formula, symmetry, system, experiment, theory, remark, result
(1 0 0) PdNiSi2 surface, Pmn21, thickness t = 6.8 Å, -, MACE-MPA-0 (machine-learned potential), -, surface energy 1.5 J/m2
(11-20) InVC2 surface, R3m, thickness t = 8.5 Å, -, DFT (LDA), -, electron affinity 4.3 eV
(11-20) TaWN2 surface, P3m1, thickness t = 9.0 Å, -, MACE-MPA-0 (machine-learned potential), -, surface energy 1.0 J/m2
zincblende CdS, -, -, CdS (P63mc): hole mass = 0.8 m_e (density-of-states), DFT-r2SCAN, -, hole mass (harmonic mean over directions) 0.351 m_e; highest zone-centre vibration of the computed cell 296.0 cm⁻¹
Ge2Sn3SiN8, Pm, -, -, DFT-PBEsol, -, density 5.466 g/cm³; mean distance to the nearest neighbour 1.867 Å; lattice constant a 8.307 Å; lattice constant b 3.208 Å; lattice constant c 8.351 Å; β of the conventional cell 118.9 °
(11-20) ZnSiN2 surface, P3m1, thickness t = 4.6 Å, -, HSE06@PBE, -, electron affinity 4.1 eV
YNaOS, P3m1, "(11-20) surface, 6.4 Å film", -, DFT-PBEsol, -, mean distance to the nearest neighbour 2.183 Å; distance between the film's outermost nuclei 4.468 Å; shortest distance between two atoms 1.892 Å
(11-20) NiCu3 surface, R-3m, thickness t = 3.7 Å, -, DFT-r2SCAN, -, work function 4.4 eV
Si4Ge3Sn, R3m, "substitutional Ga on the Sn site (Ga(Sn)), substituted fraction x = 1/4", -, DFT-r2SCAN, doubtful: it includes the strain energy of another functional's geometry, substitution energy -0.3 eV
CdHgSe2, P-4m2, at a (001) biaxial strain of +0.5%, -, DFT-PBE, -, lattice constant a 4.435 Å; lattice constant c 6.157 Å
NbMoReS6, Cm, -, -, PET-MAD-S 1.6+D3(BJ) (machine-learned potential), -, lowest optical phonon at the zone centre (negative if imaginary) 109.0 cm⁻¹
Li2Mg, Cmcm, "(100) surface, 4.9 Å film", -, DFT-r2SCAN, -, density of states within about 0.4 eV of the Fermi level 0.521 states/eV per atom
Cd5S2Se2Te, I-4m2, "(100) surface, 4.3 Å film", -, DFT-PBE, doubtful: it includes the strain energy of another functional's geometry, surface energy 0.3 J/m2
MgZnSi2P3N, P1, -, -, DFT-PBE, -, energy of mixing from MgZnSi2N4 and MgZnSi2P4 in the P21 structure 72.38 meV/atom
Co2FeAl, P4/mmm, "Ge substituting for Al, 12.5% Ge", -, DFT-PBE, -, density of states within about 0.4 eV of the Fermi level 0.462 states/eV per atom; spin polarisation near the Fermi level -12.64 %; net spin moment of the cell 41.27 μB; largest spin moment on one atom 2.832 μB
SnSi7, Cm, -, -, DFT-PBEsol, -, volume 22 Å³/atom
In2AlAs2Sb, P3m1, "substitutional Si on the Sb site (Si(Sb)), substituted fraction x = 1/4", -, DFT-PBEsol, -, lattice constant a 4.252 Å; lattice constant c 10.61 Å; mean distance from the doped site to its 4 nearest neighbours 2.552 Å; change in volume per atom -2.546 %
B20 FeSi, -, "substitutional Ru on the Fe site (Ru(Fe)), substituted fraction x = 1/16", -, DFT-r2SCAN, -, lattice constant a 4.428 Å; mean distance from the doped site to its 13 nearest neighbours 2.572 Å; change in volume per atom 1.555 %
L10 PtFe, P4/mmm, "neutral Pt vacancy, 32-atom cell", -, DFT-PBEsol, not the ground state, mean outward shift of the defect site's first shell of neighbours -0.051 Å; largest shift of a host atom 0.056 Å
InBi, P4/nmm, -, -, DFT (LDA), doubtful, mean Fermi velocity 6.471 10⁵ m/s
InBP2, P-4m2, "substitutional Zn on the In site (Zn(In)), substituted fraction x = 1/8", -, DFT-PBE, -, computed gap between filled and empty levels 0.000 eV
YSc3B8, P6/mmm, -, -, MACE-MPA-0 (machine-learned potential), -, elastic constant C44 152.6 GPa; highest zone-centre vibration of the computed cell 757.8 cm⁻¹; energy of mixing from YB2 and ScB2 in the P6/mmm structure 26.30 meV/atom; Poisson's ratio (Hill average) 0.187; longitudinal speed of sound in a polycrystal 10.25 km/s; transverse speed of sound in a polycrystal 6.359 km/s
(0 0 1) rocksalt HfN surface, Fm-3m, thickness t = 11.2 Å, -, DFT-r2SCAN, -, density of states within about 0.2 eV of the Fermi level 0.297 states/eV per atom
(11-20) LiNbO3-type LiTaO3 surface, -, thickness t = 10.3 Å, -, DFT-PBE, -, ionization energy 6.8 eV